{"formula": "Pb7Se4Te3", "sg": "Cm", "case": "P substituting for Se (site 2 of 4), 1 out of 12", "xc": "PBEsol", "remark": "doubtful", "substitution energy E_sub [eV]": 1.74}
{"formula": "KBa2BiO5", "sg": "Immm", "case": "P substituting for O (next to 1 Bi), 1 out of 20", "xc": "vdW-DF-C09", "remark": "doubtful: it includes the strain energy of another functional's geometry", "substitution energy E_sub [eV]": 4.71}
{"formula": "Na3TeH", "sg": "P63/mmc", "case": "S substituting for Te, 1 out of 6", "xc": "PBEsol+D3(BJ)", "remark": "doubtful: it includes the strain energy of another functional's geometry", "substitution energy E_sub [eV]": -0.30}
{"formula": "ZnGa8Al2", "sg": "Cmmm", "case": "Hg substituting for Al, 1 out of 6", "xc": "PBEsol", "remark": "doubtful: it relaxed to a cell whose proportions differ from the given one's by over 8%", "substitution energy E_sub [eV]": 0.19}
{"formula": "LaRu2AlO6", "sg": "Pmn21", "case": "Ba substituting for La, 1 in 4", "xc": "PBEsol", "substitution energy E_sub [eV]": 2.68}
{"formula": "Cu2ZnSnS4", "sg": "I-42m", "case": "Ru substituting for Sn, 1 in 4", "xc": "r2SCAN+rVV10", "substitution energy E_sub [eV]": 1.25}
{"formula": "ramsdellite TiO2", "sg": "Pnma", "case": "Cu substituting for Ti, 1 in 8", "xc": "PBEsol", "substitution energy E_sub [eV]": 9.57}
{"formula": "BaCu6As2", "sg": "P4/mmm", "case": "P substituting for As, 1 out of 8", "xc": "HSE06", "substitution energy E_sub [eV]": -0.07}
{"formula": "CoPt4Ni3Si8", "sg": "Pm", "case": "Fe substituting for Pt (site 1 of 4), 1 out of 8", "xc": "r2SCAN-L", "remark": "doubtful: it includes the strain energy of another functional's geometry", "substitution energy E_sub [eV]": 0.62}
{"formula": "ordered Ga0.625Al0.375As", "sg": "R3m", "case": "Be substituting for Al (site 2 of 3), 1 out of 9", "xc": "PBEsol", "remark": "doubtful", "substitution energy E_sub [eV]": 1.00}
{"formula": "cubic Pt3Al", "case": "Cd substituting for Al, 1 out of 8", "xc": "optB88-vdW", "substitution energy E_sub [eV]": 2.08}
{"formula": "SiO2", "sg": "C2/m", "case": "C substituting for O (site 8 of 8), 1 out of 24", "xc": "r2SCAN+D3(BJ)", "substitution energy E_sub [eV]": 8.03}